Calculated properties

compound & symmetry & case & method & remark & transition level above valence band (-2/-3) [eV] & transition level below conduction band (-2/-3) [eV] \\
\hline
monoclinic hafnium oxide & P2$_1$/c & defect pair of the hydrogen interstitial and a tin-for-hafnium substitution, M$_{tot}$ = 1 μ_B at q = -2, M$_{tot}$ = 0 μ_B at q = -3 & r2SCAN meta-GGA & one charge is never the lowest (negative U); the pair isn't bound at some charges; this method missed its lab check & 3.68 & 0.91 \\